Simulation summary

When the etch step (*O)2Si(OH)2 + HF(g) + H2O(g) → (*O)SiF(OH)2 + *OH + H2O(g) (HF breaking the Si-O back bond, with H2O as the proton's relay) on a-SiO2, surface OH number density = 4.1 per nm² (1.45 nm² cell, Si site starting with 1.60, 1.63, 1.64 and 1.64 Å bonds to O) is calculated with transition-state theory on r2SCAN+rVV10 (remark: this method missed its lab check on barriers; one patch of a glass that a learned potential made; one site of one small amorphous model; the surface is metastable, as it has a lower form), the log10 of the rate constant of crossing the barrier in s⁻¹ (from the adsorbed state, 25 °C) is -1.8, the log10 of the rate constant of crossing the barrier in s⁻¹ (from the adsorbed state, 250 °C) is 3.8 and the log10 of the rate constant of crossing the barrier in s⁻¹ (from the adsorbed state, 600 °C) is 6.8.
We ran transition-state theory on RPBE//r2SCAN+rVV10 on the reaction Ga-N-H* + TaCl5 → Ga-N-TaCl4* + HCl (next cycle's ligand exchange; following N-H* + GaMe3 → N-GaMe2* + CH4 and then N-GaMe2* + NH3 → N-GaMe(NH2)* + CH4 and then N-GaMe(NH2)* + NH3 → N-Ga(NH2)2* + CH4; the grafted Ga is bonded to one N and one NH2 of the surface) on β-Si3N4(0001) with 6.0 NH2 and 6.0 NH per nm² (1.50 nm² cell) (remark: r2SCAN+rVV10 missed its lab check on barriers; this method's largest rise lies between other states) and found that its log10 of the rate constant of crossing the barrier in s⁻¹ (from an intermediate, 100 °C) is 8.6, its log10 of the rate constant of crossing the barrier in s⁻¹ (from an intermediate, 200 °C) is 9.8, its log10 of the rate constant of crossing the barrier in s⁻¹ (from an intermediate, 300 °C) is 10.6 and its log10 of the rate constant of crossing the barrier in s⁻¹ (from an intermediate, 400 °C) is 11.2.
When the etch step (*Ge)2(*GeH)Ge(SH) + H2O(g) + H2O(g) → (*Ge)(*GeH)Ge(OH)(SH) + *GeH + H2O(g) (H2O breaking the Ge-Ge back bond, with a second H2O as the proton's relay) on Ge(100)-(2×1) with one SH and one H on each dimer, all SH on the same side of the dimer row (site atom Ge initially bonded to S (2.26 Å) and three Ge (2.45, 2.46, 2.50 Å), 1.28 nm² supercell) is calculated with transition-state theory on ωB97M-V//r2SCAN+rVV10 (remark: r2SCAN+rVV10 missed its lab check on barriers), the log10 of the rate constant of crossing the barrier in s⁻¹ (from the adsorbed state, 25 °C) is -26.4, the log10 of the rate constant of crossing the barrier in s⁻¹ (from the adsorbed state, 250 °C) is -10.2 and the log10 of the rate constant of crossing the barrier in s⁻¹ (from the adsorbed state, 600 °C) is -1.6.
We ran transition-state theory on rev-vdW-DF2//r2SCAN+rVV10 on the etch step (*Ge)2(*GeH)Si(OH) + HF(g) + HF(g) → (*Ge)(*GeH)SiF(OH) + *GeH + HF(g) (HF breaking the Si-Ge back bond, with a second HF as the proton's relay) on OH/H-terminated Si0.5Ge0.5(100) (OH on Si and H on Ge in each dimer, alternating sides of the row) (central Si with r(Si–O) = 1.66 Å and r(Si–Ge) = 2.39, 2.39, 2.46 Å before reaction, scissile bond 2.39 Å, A_cell = 1.22 nm²) (remark: r2SCAN+rVV10 missed its lab check on barriers; one random arrangement of the alloy) and found that its log10 of the rate constant of crossing the barrier in s⁻¹ (from the adsorbed state, 25 °C) is -7.9, its log10 of the rate constant of crossing the barrier in s⁻¹ (from the adsorbed state, 250 °C) is 0.9 and its log10 of the rate constant of crossing the barrier in s⁻¹ (from the adsorbed state, 600 °C) is 5.6.
When the reaction Si-H* + GaEt3 → Si-Et* + GaHEt2 (ligand's swap with surface hydrogen) on Si(100)-(2×1), with one H on each dimer atom (1.18 nm² cell) is calculated with transition-state theory on r2SCAN+rVV10 (remark: not checked against measurements), the log10 of the rate constant of crossing the barrier in s⁻¹ (from the adsorbed state, 100 °C) is -3.3, the log10 of the rate constant of crossing the barrier in s⁻¹ (from the adsorbed state, 200 °C) is -0.2, the log10 of the rate constant of crossing the barrier in s⁻¹ (from the adsorbed state, 300 °C) is 1.9 and the log10 of the rate constant of crossing the barrier in s⁻¹ (from the adsorbed state, 400 °C) is 3.3.
We ran transition-state theory on r2SCAN+rVV10 on the reaction O-H* + SiH3Cl → O-SiH3* + HCl (first ligand exchange) on α-Al2O3(0001) hydroxylated to 15.3 bridging OH/nm² (slab area 1.37 nm² per cell) (remark: this method missed its lab check on barriers) and found that its log10 of the rate constant of crossing the barrier in s⁻¹ (from the adsorbed state, 300 °C) is 5.8 and its log10 of the rate constant of crossing the barrier in s⁻¹ (from the adsorbed state, 400 °C) is 6.7.